First-principles data

[PBE+D3(BJ)] GaInSeTe (R3m, no. 160), I_{Se}, +1% biaxial strain in the (0001) plane (indexed on the ordered cell), 1 in 7: unit cell dimension a = 4.089 angstrom, lattice constant c = 24.98 angstrom, doped-site bond distance d_avg, averaged over the 3 nearest neighbours = 2.925 angstrom, relative change in volume per atom = 1.134 %
[r2SCAN+D3(BJ)] Hf₄S₁₂SnTi (P-1, no. 2): unit cell dimension a = 6.878 angstrom, b lattice parameter = 6.879 angstrom, lattice constant c = 9.506 angstrom, D_calc = 5.328 g/cm^3, mean NN distance = 2.502 angstrom, mean spacing of neighbouring layers = 5.857 angstrom
[GGA-PBEsol] LiSbSe₂, two-dimensional structure: unit cell dimension a = 3.963 angstrom, thickness between the outermost atoms = 8.743 angstrom
[GGA-PBE] WRuO4 (Cmmm), N substituting for O (next to 2 Ru and 1 W), under -2% of biaxial strain in the (010) plane ({110} on the underlying tetragonal axes), 12.5% N: unit cell dimension a = 6.681 angstrom, b lattice parameter = 6.961 angstrom, lattice constant c = 2.774 angstrom, doped-site bond distance d_avg, averaged over the 3 nearest neighbours = 1.902 angstrom, relative change in volume per atom = -0.033 %